Computed values

* monoclinic ZrO2 (space group No. 14), complex of a hafnium substitutional on zirconium and the hydrogen interstitial, charge -1: r2SCAN (remark: such values missed their lab check, which had only other elements) ΔEB(Zr 3d) relative to the perfect crystal (initial state, mean of 2 atoms 2.0 Å from the defect centre) -0.34 eV, Zr 3d EB(defective) − EB(pristine) in the initial-state picture for an atom 2.6 Å from the defect centre -0.16 eV, Zr 3d EB(defective) − EB(pristine) in the initial-state picture for an atom 4.3 Å from the defect centre -0.30 eV